DFT results

Mg3CdTe4 (space group P-43m), Er on Mg's site, an ordered alloy | DD-RSH-CAM (remark: the carriers may be the host's own; this method missed its lab check) | highest stable charge 1 e
rutile stannic oxide, Ga replacing Sn, q = -1 | PBEsol (partly with r²SCAN force constants) + T-matrix (remark: not checked against measurements; the defect's scattering is probably a little low; a charged defect's resonance can depend on the cell's size) | lowest resonant phonon-scattering frequency (sharp or broad, from the scattering phase shifts) 3.9 THz
low-density a-InGaZnO4 model with ρ = 5.53 g·cm⁻³, O atom (bonded to 1 In, 1 Ga and 1 Zn; 3.07 Å from the defect) at interstitial H (charge +1; as a hydroxyl; nearest metals Ga at 2.3 Å, Zn at 2.3 Å, Zn at 2.7 Å, Ga at 2.8 Å and In at 3.0 Å) | LAK on r²SCAN geometries (remark: such values missed their lab check; a learned potential made the glass) | quadrupole coupling C_Q of ¹⁷O 5.13 MHz
surface reaction AlCl3I* → AlCl3* + I* over θ-CuAl2(101) (Al/Cu termination) | rev-vdW-DF2 (remark: this method puts whole depositions too far uphill) | reaction energy (each species adsorbed separately) -0.67 eV
(101) surface of α-cristobalite SiO2 with 4.9 Q³ silanols/nm², band of the antisymmetric Si-O stretch of O bonded to C and Si (mixed with the O-C stretch of CH3 bonded to O; one mode per cell) at the reacting site after the step O-H* + SiPh(OMe)3 → O-SiPh(OMe)2* + MeOH, in-plane cell area of 1.6 nm² | PBEsol (remark: not checked against measurements; another conformer than in r2SCAN+rVV10; the product may have lower forms; rough, from few k-points) | infrared intensity (per cell, summed over both in-plane directions) 170 km/mol
tungstic oxide (WO3) (space group P21/c), Rh replacing W | HSE06 (remark: a charge may not be stable) | zero phonon line (hole capture at charge -2) 1.74 eV | relaxation energy (hole capture at charge -2) 0.77 eV | mean phonon energy (hole capture at charge -2) 83 meV | lower bound on the Huang Rhys factor (hole capture at charge -2) 9.3 | classical barrier to nonradiative capture (hole capture at charge -2) 0.30 eV | emission peak if radiative (hole capture at charge -2) 0.97 eV
hydrogen-terminated Ge(111) surface, neutral S atom on Ge's site, A = 1.25 nm² per surface cell | RPBE//r²SCAN+rVV10 (remark: r2SCAN+rVV10 missed its lab check) | segregation energy from the eighth atomic layer to the top atomic layer, with that site's H gone to the gas as ½ H2 (negative if favourable) -1.38 eV
reaction of H3PO4 with GaCl2(H2O)–PH2 (model compound for GaP) that cleaves the Ga–P linkage in aqueous solution, pathway with the entering group first bound to the metal, at 1 M etchant with 3 more explicit waters | ωB97M-V/C-PCM//B3LYP-D4 (remark: this method missed its lab check; in ωB97M-V/SMD it lies below a neighboring minimum, so is no barrier from that side; includes the metal's uptake of water; the metal may hold too few waters) | Gibbs energy of the third transition state relative to the separated reactants (Ga-P breaks, 25 °C) -11.0 kJ/mol
the aqueous cleavage of the Y-O bond of Y(OH)2(H2O)-OY(OH)2(H2O) (a cluster model of Y2O3) by water, 3 further explicit waters, in pure water, hydrolysis | PBE0-D3(BJ)/SMD//B3LYP-D4 (remark: this method missed its lab check; includes the metal's uptake of water; the metal may hold too few waters; forms with a further bridge, which can be much lower, were left out) | Gibbs energy of the reactant complex relative to the separated reactants (25 °C) -58.1 kJ/mol | Gibbs energy of the transition state relative to the separated reactants (Y-O breaks, 25 °C) -23.1 kJ/mol | Gibbs energy of the product complex relative to the separated reactants (25 °C) -32.8 kJ/mol
tetragonal barium titanium oxide (space group P4mm), Pt at an interstitial site | DD-RSH-CAM (remark: the perfect host is probably unstable at 0 K; a lower state may be missing; this method missed its lab check on levels) | zero phonon line (electron capture at charge +3) 3.36 eV | relaxation energy (electron capture at charge +3) 1.07 eV | mean phonon energy (electron capture at charge +3) 79 meV | lower bound on the Huang Rhys factor (electron capture at charge +3) 13.6 | classical barrier to nonradiative capture (electron capture at charge +3) 1.22 eV | emission peak if radiative (electron capture at charge +3) 2.29 eV
splitting of surface-bound SiH2Cl2 into adsorbed SiH2Cl and one chlorine adatom on the silicon-terminated (10-12) face of TaSi2 precovered with 17.7 tantalum atoms per square nanometer, in-plane cell area 1.53 nm² | harmonic transition-state theory on r²SCAN+rVV10//rev-vdW-DF2 (remark: the same calculation in rev-vdW-DF2 missed its lab check on clean surfaces' barriers; the layer has a lower arrangement that the search missed; the surface itself rearranges; further bonds break past the saddle) | log10 of the reaction probability per collision from the gas (300 °C) 0.0
amorphous In-Ga-Zn-O (In:Ga:Zn = 1:3:2), O atom (bonded to 3 Ga; 3.00 Å from the defect) at an O vacancy holding one H (charge +1; as H on metal; the missing O was bonded to 2 Ga and 1 Zn; nearest metals Ga at 1.8 Å, Ga at 1.9 Å, Zn at 2.2 Å, Ga at 2.9 Å and Zn at 3.4 Å) | r²SCAN (remark: not checked against measurements; a learned potential made the glass; without the cell's charged background, about 0.2 eV higher per unit of positive charge; with the core hole its sign may differ) | initial-state O 1s binding-energy shift (relative to its element's mean in the defect-free film) 0.73 eV | initial-state O 1s binding-energy shift (relative to the same atom without the defect) 0.11 eV
tetragonal germanium oxide, Ta replacing Ge, net spin moment: 0 μB for charge +1, 1 μB for charge 0 | DD-r²SCAN (remark: such values missed their lab check) | relaxation energy (charge +1, from the geometry of charge 0) 0.84 eV | Huang Rhys factor (charge +1, from the geometry of charge 0) 12 | effective phonon energy (charge +1, along the +1/0 configuration coordinate) 62 meV | relaxation energy (charge 0, from the geometry of charge +1) 0.82 eV | Huang Rhys factor (charge 0, from the geometry of charge +1) 12 | effective phonon energy (charge 0, along the +1/0 configuration coordinate) 61 meV
freestanding anatase (I41/amd) TiO2 (101) slab with 6 cation layers, 2 × 1 lateral cell, no adsorbates, 2 N-for-O substitutions and 1 O vacancy per 39 Å² of cell area, dopants in the outermost cation plane | r²SCAN+rVV10 (remark: not checked against measurements) | mean number of cations bound to N 3 | mean bond length of N 1.910 Å | mean Bader charge of N -1.38 e | shortest distance from N to N 2.93 Å | shortest distance from N to O vacancy 2.18 Å | mean change in the bond vectors far from the dopants 0.01 Å
wurtzite GaN with Be on 16.7% of the cation sites and Si on 16.7% of the cation sites, stress-free, one quasi-random Ga32Be8Si8N48 cell, uniform polarization reversal through the layered hexagonal structure | LDA (remark: not checked against measurements) | switching barrier 476.4 meV per formula unit | energy of the reversed state relative to the start, with the dopants left in place 1.9 meV per formula unit | spontaneous polarization (half the charge switched along c) 144.9 μC/cm²
bare Al(111), ordered monolayer of the sulfonic acid C18H38O3S (R-SO3H → RSO3* + ½ H2, R = octadecyl), 4.84 molecules per nm², 1 per cell | optB88-vdW on rev-vdW-DF2 geometries (remark: this kind of calculation missed its lab check; such changes were mostly too negative; noisy by about 0.05 eV; a thicker slab binds a little more weakly) | change in work function on coating -1.89 eV